DFT results

La-doped monoclinic Hf0.75Zr0.25O2 (P21/c) with La on 12.5% of cation sites and charge-compensating vacancies on 3.12% of O sites, fully relaxed, single Hf21Zr7La4O62 SQS; r2SCAN+rVV10 (remark: not checked against measurements); mean optical permittivity 4.59
Ag-doped tetragonal (P42/nmc) ZrO2 with Ag on 6.25% of cation sites and compensating vacancies on 4.69% of O sites, fully relaxed, single Zr30Ag2O61 SQS; r2SCAN (remark: not checked against measurements; the tetragonal cell is distorted, and is tetragonal only on average); mean optical permittivity 4.99